Computed values

| Crystal | Space group | Case | Functional | Remark | Result |
|---|---|---|---|---|---|
| trigonal RhNaS2 | P-3m1 | -1% uniaxial strain along [11-20] | DFT-r2SCAN | - | mean transverse strain 0.281 % |
| V2WIn | P4/mmm | - | DFT-r2SCAN | without LO-TO splitting | top optical phonon 278 cm-1 |
| cubic SnPtScLi | F-43m | +1% biaxial strain in the (001) plane | DFT (LDA) | - | calculated smallest direct gap 1.468 eV |
| orthorhombic GaAuTa2 | Cmm2 | - | DFT-HSE06 | - | density of states within about 0.2 eV of the Fermi level 0.344 states/eV per atom; mean Fermi velocity 5.460 10⁵ m/s |
| Y6CN2O3 | C2/m | - | BEEF-vdW | - | energy of formation -2.24 eV/atom |
| tetragonal ZrHfGe2O8 | I-4m2 | - | DFT-r2SCAN | - | lowest optical phonon at the zone centre (negative if imaginary) 112.1 cm⁻¹; mean electronic relative permittivity 4.081; long-wavelength refractive index (mean over directions) 2.020; birefringence (extraordinary less ordinary index) 0.098 |
| orthorhombic Sn4Rh4CaSr | Cmmm | +3% uniaxial strain along [001], other dimensions held | DFT-PBEsol | - | calculated band gap 0.00 eV |
| orthorhombic SrO4I2 | Ccce | - | N12-SX | - | calculated smallest direct gap 2.235 eV |
| Ni5SiAs | P4/mmm | +1% uniaxial strain along [001] | DFT-r2SCAN | - | lowest optical phonon at the zone centre (negative if imaginary) 147.6 cm⁻¹ |
| antiperovskite InSc3N | - | -1.2% uniaxial strain along [110] | DFT-r2SCAN | - | density 4.991 g/cm³; mean distance to the nearest neighbour 2.399 Å; shortest distance from Sc to its first shell of neighbours 2.216 Å; longest distance from Sc to its first shell of neighbours 2.233 Å; mean transverse strain 0.226 % |
| Zn2Ag2Al | I4/mmm | - | r2SCAN+SOC | - | energy of formation 0.00 eV/atom |
| tetragonal Ga4N2PAs | I-42m | - | TASK | - | calculated band gap 0.00 eV |